Simulation summary

formula  system  functional  equilibrium length of the newly formed Cl-Si bond in the optimized product structure [Å]
β-Si3N4(0001) surface terminated with 6.0 F and 6.0 NH per nm²  ligand transfer F* + BCl3 → Cl* + BFCl2, which hands Cl to a top Si atom (originally bonded to 3 N and 1 F), simulation cell with a 1.50 nm² cross-section parallel to the surface  r2SCAN+rVV10  2.07
α-cristobalite SiO2(101) with an F coverage of 4.9 nm⁻²  ligand transfer F* + SiCl(CH3)3 → Cl* + SiF(CH3)3, which hands Cl to a top Si atom (originally bonded to 3 O and 1 F), simulation cell with a 1.63 nm² cross-section parallel to the surface  r2SCAN+rVV10  2.01